Simulation summary

Calculations on Al₂ZrN₃ (R3m) with DFT (r2SCAN) yield a formation energy of -1.67 eV/atom.

With r2SCAN+rVV10, we obtain for B34O9S28 (P1) a net magnetic moment of 0.00 μB/atom.

Calculations on SrRh2Ge4 (Pm) with DFT (r2SCAN) yield a net magnetic moment of 0.00 μB/atom.

Calculations on InSn (P6/mmm) with r2SCAN+rVV10 yield a net magnetic moment of 0.00 μB/atom.